First-principles data

r2SCAN run on 4H-CSi [P63mc], aluminum–hydrogen complex (Al(Si)–H(i)), charge-state-specific ground-state geometry (remark: not checked against measurements) finished: relaxation volume in charge state 0 = 6.6 Å3, slope of the defect formation energy versus biaxial strain in the (001) plane (tensile positive) for charge state 0 = -162 meV/%, strain sensitivity of the defect formation energy under [100] uniaxial tensile stress, signed minimum over orientations (q = 0) = -72 meV/%, dE_f/dε for uniaxial stress ∥ [100] (ε > 0 in tension, q = 0, max. over orientations) = -61 meV/%
transition-state theory on rev-vdW-DF2//r²SCAN+rVV10 (no better than guessing on published processes) run on bare TiN(100) vs. amorphous SiO2 (4.1 OH nm⁻²), initial uptake of tricarbonyl(1,3-cyclohexadiene)ruthenium after the inhibitor (dimethylamino)trimethylsilane (100 Pa; a full layer wherever it stays), precursor pressure at the surface 10 Pa (remark: this method missed its lab check on sticking probabilities; first steps on ideal surfaces, not a film's selectivity; one patch of a glass that a learned potential made; the limits are for a further step that takes 1 s or no time; the slab has a lower form; this approach missed its lab check on selectivity; uptake on SiO2 is rough; uptake on TiN(100) may be too high) finished: lower bound on log10 of the TiN(100):SiO2 uptake-rate ratio at 150 °C = 20.1, lower bound on log10 of the TiN(100):SiO2 uptake-rate ratio at 250 °C = 16.0, upper limit of log10 of the uptake rate on TiN(100) over that on SiO2 at 150 °C = 56.3, upper limit of log10 of the uptake rate on TiN(100) over that on SiO2 at 250 °C = 45.3
DD-r²SCAN run on quartz (O2Si) [P3221], magnesium-on-silicon substitution (MgSi), overall spin moment 1 μB when the defect charge is +1, 0 μB when it is 0 (remark: it has rearranged away from the named sites; the same atoms are lower as another defect; such values missed their lab check) finished: Franck–Condon shift dFC in charge state +1, from the geometry of charge state 0 = 1.66 eV, Huang–Rhys factor in charge state +1, starting from the geometry of charge state 0 = 46, effective phonon frequency ħΩ for charge state +1 in the +1/0 configuration coordinate diagram = 31 meV, Franck–Condon shift dFC in charge state 0, from the geometry of charge state +1 = 1.80 eV, Huang–Rhys factor in charge state 0, starting from the geometry of charge state +1 = 44, effective phonon frequency ħΩ for charge state 0 in the +1/0 configuration coordinate diagram = 35 meV
r2SCAN run on amorphous In-Ga-Zn-O (In:Ga:Zn = 3:1:2), O atom (bonded to 2 In, 1 Ga and 1 Zn at 1.86 to 2.30 Å), defect-free, melt-quenched sample 7 (remark: such values missed their lab check; a learned potential made the glass) finished: C_Q(¹⁷O) = 2.79 MHz, η (EFG) = 0.23
RPBE-D3//r²SCAN+rVV10 run on hexafluorobutadiene adsorbed on bare rutile TiO2(110), coverage 0.87 × 10¹⁴ cm⁻², molecular state (remark: not checked against measurements; the gap nearly closes, so it's sensitive to the cell and method; depends on the slab's thickness) finished: binding energy to the surface (negative if bound) = -0.65 eV
ωB97M-V//ωB97X-D3(BJ) run on gaseous Al(MeCp)Me⁻, rearranged, anion of: methyl(methylcyclopentadienyl)aluminium finished: spin multiplicity of the lowest electronic state = 1
rev-vdW-DF2 run on CO(ads) on (Al,Ni)-terminated NiAl(110) with Al(CH3)(ads) already present at 5.3 nm⁻², lateral cell area: 0.94 nm² (remark: this method missed its lab check on clean surfaces) finished: ΔE_ads (negative for stable adsorption) = -1.32 eV, coverage-induced change in adsorption energy from the clean surface (positive if weaker) = -0.03 eV
ωB97X-D3(BJ) run on the reactant complex of the gas-phase oxidative addition CuI + SiH2Cl2 → Cu(SiH2Cl)ClI, singlet finished: ΔS with respect to the free reactants at 298 K and 1 bar = -135.7 J/(mol K), Hirshfeld fragment charge (first reactant) = -0.15 e
PBEsol + Landauer transport run on asymmetrical tilt grain boundary Σ3 (77-5)/(-1 -1 11), rotation axis [1-10], in fcc Al (remark: the same calculation in r2SCAN missed its lab check) finished: resistance-area product = 0.219 fΩ m², 1 − T̄ for electrons incident from the (77-5) grain (T̄ = mean transmission probability) = 23.1 %, 1 − T̄ for electrons incident from the (-1 -1 11) grain (T̄ = mean transmission probability) = 26.4 %, Landauer–Büttiker conductance per unit area = 1.131 ×10¹⁵ S/m²
ωB97M-V without VV10//ωB97X-D3(BJ) run on gaseous Mg(allyl), name: (allyl)magnesium finished: permanent dipole moment (PDM) = 0.77 D
r²SCAN on r²SCAN+rVV10 geometries run on isolated slab with 8 metal-atom layers built from bulk ferroelectric Pca21 Hf0.5Zr0.5O2 in the (101) orientation, polar along c, Hf and Zr ordered in alternate layers, after adsorption of 5 H2O on each face of the 37 Å² cell (remark: not checked against measurements; includes the effect of the field from its faces' net charge) finished: surface excess energy per unit area relative to the parent crystal and gaseous H2O at 0 K, averaged over both sides = -0.643 J/m^2, E_form from bulk monoclinic P21/c and free molecular H2O at 0 K = -129.9 meV per cation
PBE0-D3(BJ)//ωB97X-D3(BJ) run on gas-phase dissociative ionization e⁻ + InMe2(NHtBu) → InMe2 + NHtBu⁺ (rearranged) + 2 e⁻ (remark: not checked against measurements) finished: thermochemical onset at 0 K = 7.80 eV
r2SCAN run on amorphous InGaZnO4 (a-InGaZnO4), O atom (bonded to 1 In and 3 Zn; 2.56 Å from the defect) at an O vacancy (charge +2; the missing O was bonded to 3 In and 1 Zn; nearest metals In at 2.2 Å, Zn at 2.3 Å, In at 2.4 Å, In at 2.6 Å and Ga at 3.1 Å) (remark: such values missed their lab check; a learned potential made the glass) finished: C_Q(¹⁷O) = -2.21 MHz, η (EFG) = 0.67
PBE0-D3(BJ)//ωB97X-D3(BJ) run on an intermediate of the gas-phase ligand exchange MoBr4 + Al(CH3)2Cl → MoBr3Cl + Al(CH3)2Br, triplet, with both the old and the new bonds (remark: not checked against measurements) finished: ΔH(298 K) relative to separated reactants = -75.6 kJ/mol
LDA on rescaled PBEsol geometries run on AlRu [Pm-3m], (301) slab, unreconstructed, vicinal to Al-ended (100), second lowest-energy edge termination in PBEsol at midway chemical potentials, whose least coordinated atom is Al with 8 neighbours, with 0.5 fewer Al atoms per period than the crystal and its terraces would have (remark: not checked against measurements) finished: γ_surf (chemical potentials midway between the pure elements' limits) = 2.02 J/m^2
r²SCAN ΔSCF run on Si2N2O [Cmc21], vacancy of N next to interstitial H, charge -2, atom: O with 2 Si at 1.59 to 1.78 Å, 2.4 Å from the defect (remark: such values missed their lab check) finished: O 1s BE shift vs. pristine crystal = -2.79 eV, O 1s initial-state CLS vs. defect-free bulk = -2.35 eV, screening contribution to the O 1s binding-energy shift with respect to the pristine crystal = -0.44 eV
RPBE ΔSCF on r²SCAN+rVV10 geometries run on clean Ta(110), C atom (in C8H10O2Ru; bonded to O and Ru, and to 3 Ta of the surface; one of 2 alike) of the adsorbed product of the step Ru(dmbd)(CO)3 → Ru(dmbd)(CO)2* + CO* (dmbd = 2,3-dimethylbutadiene), coverage 0.81 × 10¹⁴ cm⁻² (remark: not checked against measurements; the product may have lower forms) finished: shift in carbon 1s binding energy, after adding the work function of the surface without adsorbates, from that of carbon bonded to oxygen and ruthenium in Ru(dmbd)(CO)3 vapor = -3.61 eV
PBEsol (partly with r²SCAN force constants) + T-matrix and Boltzmann transport run on zinc-blende AlP, hydrogen-on-phosphorus substitution (HP), zero net charge, vacancy-interstitial-type complex with hydrogen off-center, concentration 1x10^20 cm^-3 (remark: the same calculation in r2SCAN missed its lab check) finished: average mass-only phonon-defect scattering rate at 1 THz = 0.048 ns⁻¹, average mass-only phonon-defect scattering rate at 1.5 THz = 0.25 ns⁻¹, average mass-only phonon-defect scattering rate at 2 THz = 0.83 ns⁻¹, average mass-only phonon-defect scattering rate at 3 THz = 5.8 ns⁻¹, average mass-only phonon-defect scattering rate at 4 THz = 23 ns⁻¹, average mass-only phonon-defect scattering rate at 6 THz = 86 ns⁻¹
r²SCAN+rVV10 run on free-standing (-111) slab of monoclinic (P21/c) HfO2 with 5 cation layers, clean slab with optimized in-plane lattice vectors, areas as cleaved (remark: not checked against measurements; the k-mesh can miss a band edge) finished: EA (bulk band edge, mean of both faces) = 2.72 eV
scalar-relativistic CCSD(T) run on single gas-phase pair of neutral Ne and Zr atoms, lowest electronic state found, unrestricted calculation (remark: unlike r2SCAN's) finished: net unpaired electron count at an internuclear distance of 1.1 Å = 2, net unpaired electron count at an internuclear distance of 1.2 Å = 2, net unpaired electron count at an internuclear distance of 1.3 Å = 2, net unpaired electron count at an internuclear distance of 1.4 Å = 2, net unpaired electron count at an internuclear distance of 1.5 Å = 2, net unpaired electron count at an internuclear distance of 2 Å = 2
B2GP-PLYP-D3(BJ)//ωB97X-D3(BJ) run on NH2⁻ formation via Ga atom loss upon electron attachment to gas-phase Ga(NH2) (remark: not checked against measurements) finished: thermochemical onset at 0 K = 3.04 eV
LAK on r²SCAN geometries run on amorphous In-Ga-Zn-O (In:Ga:Zn = 4:2:3), H atom (neighbours Ga at 1.58 Å (which has 3 O), Zn at 1.96 Å (3 O); nearest O at 2.59 and 2.81 Å) at an O vacancy holding one H (charge +1; as H on metal; the missing O was bonded to 1 In, 1 Ga and 2 Zn; nearest metals Ga at 1.7 Å, Zn at 2.1 Å, In at 2.5 Å, Zn at 2.8 Å and Zn at 3.5 Å) (remark: such values missed their lab check, which had only other elements; a learned potential made the glass) finished: quadrupolar coupling C_Q(²H) = 0.076 MHz, η (EFG) = 0.26
HSE06 on r²SCAN+rVV10 geometries run on t-phase Hf0.5Zr0.5O2 (space group P42/nmc) with 37.5 cation% Ti, fully relaxed, single Ti12Hf10Zr10O64 SQS (remark: the same calculation in r2SCAN+rVV10 missed its lab check; the tetragonal cell is distorted, and is tetragonal only on average) finished: energy difference from the monoclinic phase, E − E_monoclinic = 46.6 meV per formula unit
r2SCAN run on a-Ga-Zn-O (cation ratio Ga:Zn = 1:5), Zn atom (bonded to 3 O; to 4 O without the defect; 2.32 Å from the defect) at an O vacancy (charge +2; the missing O was bonded to 4 Zn; nearest metals Zn at 2.1 Å, Zn at 2.3 Å, Zn at 2.3 Å, Zn at 2.4 Å and Zn at 2.9 Å) (remark: such values missed their lab check; a learned potential made the glass) finished: ⁶⁷Zn quadrupole coupling constant (C_Q) = 54.8 MHz, η (EFG) = 0.20
optB86b-vdW run on 180°-twisted heterobilayer of PtSe2 atop SnS2 with the stacking sequence AbC BaC, atomic planes listed from the bottom, A/B/C for anions, layers strained to share one in-plane unit cell (remark: not checked against measurements; sensitive to the choice of valence shells) finished: E − E(AbC AcB) = 11.78 meV per unit cell, interlayer distance between facing atomic planes = 2.953 Å
HSE06 on r²SCAN geometries run on amorphous In-Ga-Zn-O (In:Ga:Zn = 3:2:1), O atom (bonded to 2 In and 2 Ga; 3.37 Å from the defect) at interstitial H (charge +1; as a hydroxyl; nearest metals Ga at 2.4 Å, In at 2.6 Å, In at 2.9 Å, In at 2.9 Å and In at 3.1 Å) (remark: such values missed their lab check; a learned potential made the glass; includes a lasting rearrangement of the glass) finished: C_Q(¹⁷O) = -2.87 MHz
rev-vdW-DF2//r²SCAN+rVV10 run on clean W(110), reaction MoCp2H2 → MoH(C5H5)2* + H* (MoCp2H2 = bis(cyclopentadienyl)dihydridomolybdenum) at a full inhibitor layer of aniline (bound by aniline → C6H6N* + ½ H2; 2.0 per nm²), slab cell with a surface area of 1.48 nm² (remark: not checked against measurements; a spectator ligand has slipped on or left its metal; from a constrained structure, not a true saddle) finished: transition-state energy relative to the separated reactants = 0.23 eV, reaction barrier from the adsorbed state = 1.32 eV, ΔETS, inhibited minus uninhibited surface, each at its best site = 4.71 eV
LAK on r²SCAN geometries run on a-In-Ga-O (cation ratio In:Ga = 3:1), O atom (bonded to 1 In and 2 Ga at 1.86 to 2.14 Å), defect-free, melt-quenched sample 3 (remark: such values missed their lab check; a learned potential made the glass) finished: C_Q(¹⁷O) = 4.54 MHz
HISS run on C [Fd-3m], hydrogen interstitial (H(i)), overall spin moment 0 μB when the defect charge is +1, 1 μB when it is 0 (remark: such values missed their lab check) finished: Franck–Condon shift dFC in charge state +1, from the geometry of charge state 0 = 0.25 eV, Huang–Rhys factor in charge state +1, starting from the geometry of charge state 0 = 3.5, effective phonon frequency ħΩ for charge state +1 in the +1/0 configuration coordinate diagram = 73 meV, Franck–Condon shift dFC in charge state 0, from the geometry of charge state +1 = 1.25 eV, Huang–Rhys factor in charge state 0, starting from the geometry of charge state +1 = 11, effective phonon frequency ħΩ for charge state 0 in the +1/0 configuration coordinate diagram = 119 meV
transition-state theory on rev-vdW-DF2//r²SCAN+rVV10 run on hydroxylated monoclinic ZrO2(-111), with 4.5 bridging OH per nm², bis(tert-butylimido)bis(dimethylamido)molybdenum adsorbed, 1.33 nm² cell, gas at 10 Pa (remark: not checked against measurements; includes a rearrangement of the surface) finished: base-10 logarithm of the equilibrium fractional coverage of the intact adsorbate at 250 °C, without reactions = -5.7
LDA run on Y-doped monoclinic HfO2 (P21/c) with Y on 6.25% of cation sites and charge-compensating vacancies on 1.56% of O sites, coherent with the (111) plane of the polar phase at +3% biaxial strain, in its own most stable orientation, one SQS supercell (Hf30Y2O63) (remark: not checked against measurements) finished: calculated energy gap (counting any defect levels) = 3.57 eV
CCSD(T)//ωB97X-D3(BJ) run on gas-phase electron-impact dissociative ionization e + WO2Br2 → WO2Br⁺ + Br + 2e (remark: not checked against measurements; some of this molecule's thresholds have a large triples correction) finished: thermochemical onset at 0 K = 13.20 eV